Simulation summary

## NaLiSrSiO4 (I-4), -2% biaxial strain in the (001) plane
HSE results
calculated energy band gap: 6.52 eV

## CoP<sub>2</sub>O<sub>6</sub> (P-31m, #162)
GGA-PBEsol results
remark: not the ground state
magnetic moment: 0.33 μB/atom

## ZnAl2SnN4 (I-4)
SCAN0 results
calculated energy band gap: 4.00 eV

## SrPbHf<sub>2</sub>O<sub>6</sub> (Imm2, #44)
PET-OMAD-S (machine-learned potential) results
lowest zone-centre optic mode frequency (negative when imaginary): 38.54 cm^-1

## Rb<sub>4</sub>TlF<sub>5</sub> (I4, #79)
r²SCAN results
remark: without LO-TO splitting
highest phonon wavenumber at q = 0 (without LO–TO splitting): 209 cm^-1

## MgCdHg2S4 (Cm)
GGA-PBEsol results
calculated energy band gap: 0.44 eV

## Rb₂InBiI₆ (#146)
GGA-PBEsol results
bulk modulus B: 13 GPa

## AlGaSe5 (I-4)
HSE results
remark: doubtful
harmonic mean of the directional hole effective masses: 0.638 m_0

## ZrV<sub>4</sub>Mo<sub>3</sub> (P4/mmm, #123)
r²SCAN results
mass per unit volume: 8.009 g/cm3
mean distance to the closest neighbouring atom: 2.670 Å
unit-cell parameter a: 4.370 Å
lattice constant c: 6.328 Å
average distance from the Zr site to its 8 nearest neighbors: 2.757 Å

## NaLuPo<sub>2</sub> (R-3m, #166), uniaxial [11-20] strain of +2.4%, laterally clamped
HSE results
calculated smallest valence-to-conduction band gap at the same k-point: 1.948 eV

## LiSrCuF<sub>6</sub> (P312, #149), uniaxial [1-100] strain of +1.5%
GGA-PBEsol results
atomic volume: 13.2 Å^3/atom

## inverse perovskite Sr<sub>3</sub>SnO
BEEF-vdW results
lowest zone-centre optic mode frequency (negative when imaginary): 76.21 cm^-1